Computed values

Ba2ScHO3 (#107), T = 300 K | r2SCAN meta-GGA | lattice thermal conductivity within one 100 nm grain (a) 3.9 W/(m K) | lattice thermal conductivity within one 100 nm grain (b) 3.9 W/(m K) | lattice thermal conductivity within one 100 nm grain (c) 1.6 W/(m K)
AgP3Se6 (C2), holes | HSE06 + spin-orbit coupling | Seebeck coefficient at 900 K (doping 1e+18 per cm³) 609 μV/K | Seebeck coefficient at 900 K (doping 1e+19 per cm³) 412 μV/K | Seebeck coefficient at 900 K (doping 1e+20 per cm³) 226 μV/K | Seebeck coefficient at 900 K (doping 1e+21 per cm³) 88 μV/K
potassium bismuth selenide K3BiSe3 (#198) | r2SCAN+rVV10 | isochoric specific heat at 298 K 0.302 J/(g K)
lead palladium chloride Pb2PdCl6 (#14) | r2SCAN+rVV10 | mean on site force constant (Pb) 53 N/m | mean on site force constant (Pd) 221 N/m | mean on site force constant (Cl) 70 N/m
Ca3Sc2Ge3O12 garnet | r2SCAN meta-GGA | strongest infrared line 683 cm-1 | strongest infrared line's intensity 2849 km/mol | total infrared intensity 15370 km/mol | highest polar longitudinal frequency 806 cm-1
MgZrNi2Sb2 (I-42d), at 300 K | r2SCAN meta-GGA | lattice thermal conductivity (a) 8.6 W/(m K) | lattice thermal conductivity (b) 8.6 W/(m K) | lattice thermal conductivity (c) 7.9 W/(m K)
ordered GeSe0.5S0.5 (#160), conduction electrons | HSE06 + spin-orbit coupling | Seebeck coefficient at 600 K (doping 1e+18 per cm³) -588 μV/K | Seebeck coefficient at 600 K (doping 1e+19 per cm³) -412 μV/K | Seebeck coefficient at 600 K (doping 1e+20 per cm³) -222 μV/K | Seebeck coefficient at 600 K (doping 1e+21 per cm³) -72 μV/K
intermetallic Zr3Pd4Bi4 (#121) | r2SCAN meta-GGA | largest longitudinal e 0.01 C/m² | largest longitudinal d 0.2 pC/N | largest shear d 0.4 pC/N | size of hydrostatic d 0.0 pC/N | largest longitudinal g 0.8 mV m/N | largest thickness coupling k2 0.0 %